First-principles data

formula & system & functional & remark & result \\
\hline
interfacial S in the Cu(111)/Ti-TiN(111) coincidence interface (Ti-terminated TiN) & solute at its lowest-energy site, one per 0.66 nm², with TiN strained -2.4% and -2.4% to fit a 4:3 surface-cell match at 30° rotation & r2SCAN & an idealized interface, with no sites tried inside the TiN & solute-to-nearest-Cu distance for the S solute 2.17 angstrom; solute-to-nearest-Ti distance for the S solute 2.32 angstrom; m_Hirshfeld of the S solute 0.00 μ_B; S solute Voronoi volume 13.0 Å³ \\
S at the Σ9 (221)[1-10] symmetric tilt grain boundary in fcc Cu & most stable site, one solute atom per 0.77 nm² & r2SCAN & - & solute-to-nearest-Cu distance for the S solute 2.34 angstrom; Q_Bader(S solute) -0.80 e; S solute Voronoi volume 11.9 Å³ \\